Calculated properties

compound; case; method; result
NaTl-type lithium aluminide; under 4 GPa; DFT (PBE); "DOS near EF (about ±0.2 eV) 0.168 states/eV per atom; average electron speed at the Fermi level 5.399 10⁵ m/s"
arsenopyrite iron sulfarsenide; -1.5% isotropic strain within the (001) plane; DFT (PBEsol); average electron effective mass 2.29 m₀